{"compound": "MgCuPtZn3", "space_group": "Amm2", "method": "DFT-HSE06", "theoretical band gap [eV]": 0.00}
{"compound": "Hf3Au", "space_group": "Pm-3n", "method": "DFT-PBEsol", "lowest optical phonon at the zone centre (negative if imaginary) [cm⁻¹]": 79.12}
{"compound": "C15 ZrCo2", "space_group": "Fd-3m", "system": "+0.8% uniaxial strain along [001]", "method": "DFT-PBEsol", "resistivity at 300 K [μΩ cm]": 42.8}
{"compound": "Zr2Co2NiPd", "space_group": "C2/m", "method": "DFT-PBEsol", "density of states within about 0.2 eV of the Fermi level [states/eV per atom]": 1.151, "shear modulus (Hill average) [GPa]": 89.46, "Young's modulus (Hill average) [GPa]": 232.8, "Poisson's ratio (Hill average)": 0.301, "longitudinal speed of sound in a polycrystal [km/s]": 5.876, "transverse speed of sound in a polycrystal [km/s]": 3.136}
{"compound": "KTl2AlF6", "space_group": "Fm-3m", "method": "BLYP", "remark": "without LO-TO splitting", "top optical phonon [cm⁻¹]": 520}
{"compound": "BaPtSb2", "space_group": "P2/m", "method": "DFT-HSE06", "volume [Å³ per atom]": 29.4}
{"compound": "Ba2ScAuO4", "space_group": "P4/mmm", "method": "MACE-MPA-0 (machine-learned potential)", "lowest optical phonon at the zone centre (negative if imaginary) [cm⁻¹]": 60.61}
{"compound": "V5MoSi2", "space_group": "P-4m2", "method": "DFT-PBEsol", "lowest optical phonon at the zone centre (negative if imaginary) [cm⁻¹]": 149.1}
{"compound": "BeZnSe2", "space_group": "R3m", "system": "+3% uniaxial strain along [0001], other dimensions held", "method": "LC-ωPBE", "theoretical smallest direct gap [eV]": 7.862}
{"compound": "Ba2SrZn3O6", "space_group": "C2", "method": "rigid-ion Morse (force field)", "volume [Å³ per atom]": 16.4}
{"compound": "Ti3InZn2", "space_group": "P4/mmm", "method": "DFT-PBEsol", "remark": "without LO-TO splitting", "top optical phonon [cm⁻¹]": 249}
{"compound": "L12 TiAl3", "space_group": "Pm-3m", "method": "MS-B86bl", "density of states within about 0.4 eV of the Fermi level [states/eV per atom]": 0.545}